Computed values

| Crystal | Space group | System | Theory | Remark | C_Q(⁹¹Zr) [MHz] |
|---|---|---|---|---|---|
| monoclinic zirconia | P21/c, monoclinic | oxygen monovacancy (V(O)), charge -1, spin 1/2, on the O site with 4 Zr at a mean 2.21 Å, about C1 symmetry, nucleus: Zr with 6 O at 2.07 to 2.26 Å, 3.43 Å from the atom with the most spin | DD-PBE0 on HSE06 geometries | not checked against measurements | -33.7 |